Simulation summary

crystal	system	method	remark	result
Ga vacancy with added 3 H near the interface of Al₂O₃ on GaN(0001)	interface 1 (Al₂O₃ on Ga-polar GaN(0001)), 0.8 Å into the GaN	DFT-r2SCAN	one site in one model; a metastable level in HSE06; the defect moves or rebonds away from this site; includes a wider rearrangement of the stack; an unsure charge correction; the same calculation in HSE06 missed its lab check	thermodynamic charge transition level ε(+4/+3) referenced to the GaN valence band maximum 0.42 eV
S_N substitutional at a three-Ga-backed N dangling-bond site near a SiO₂/polar-face GaN interface	interface 2 (SiO₂ on N-polar GaN(0001̄)), 1.1 Å into the GaN	DFT-HSE06	one site in one model; a metastable level; this method missed its lab check	thermodynamic charge transition level ε(+1/0) referenced to the GaN valence band maximum 0.55 eV
Ga DB backed by three N atoms near the GaN(11̄00)/Si₃N₄ interface	at a depth of 0.6 Å in the GaN from interface 1	TASK	one site in one model; one charge is only metastable; the same calculation in HSE06 failed its lab check on Si and SiC	thermodynamic charge transition level ε(0/-1) referenced to the GaN valence band maximum 3.34 eV
V_O near the Al₂SiO₅/GaN(0001) interface	4.0 Å into amorphous Al₂SiO₅ from interface 1 (Ga face, (0001), of GaN against Al₂SiO₅), site bonded to 2 Al + 1 Si	TASK	one site in one model; a metastable level in HSE06; a nearby site is lower; a lower state of another sort isn't counted; includes a wider rearrangement of the stack; the same calculation in HSE06 missed its lab check	thermodynamic charge transition level ε(+1/0) referenced to the GaN valence band maximum 1.91 eV
interstitial H near the pseudomorphic Al₀.₅Ga₀.₅N/GaN(0001) interface	depth 6.3 Å in Al₀.₅Ga₀.₅N from interface 1, GaN Ga-face (0001) contacting Al₀.₅Ga₀.₅N, coordination 1 Ga + 1 N (q = +1) and 1 Al + 2 Ga (q = -1)	TASK	one site in one model; one charge is only metastable; the H stays a proton, with its electrons on the stack's own atoms; its depth differs with its charge; the same calculation in HSE06 missed its lab check	thermodynamic charge transition level ε(+1/0) referenced to the GaN valence band maximum 3.58 eV
an N vacancy near the interface of HfO2 on GaN(0001)	1.5 Å into the GaN from interface 1, the Ga face, (0001), of GaN against HfO2	DFT-HSE06	one site in one model; the defect moves or rebonds away from this site; includes a wider rearrangement of the stack; this method missed its lab check	thermodynamic charge transition level ε(+3/+1) referenced to the GaN valence band maximum 1.68 eV